Simulation summary

reduced-density amorphous InGaZnO4 (ρ = 5.53 g cm⁻³), O atom (bonded to 1 In, 1 Ga and 1 Zn; to 1 In, 1 Ga and 2 Zn without the defect; 2.81 Å from the defect) at interstitial H (charge -1; as H on metal; nearest metals Ga at 1.6 Å, In at 2.5 Å, In at 2.5 Å, Zn at 2.6 Å and Ga at 2.6 Å) by r²SCAN (remark: such values missed their lab check; a learned potential made the glass; usually not the lowest form at this charge) → ¹⁷O C_Q 4.81 MHz, electric-field-gradient (EFG) asymmetry η 0.37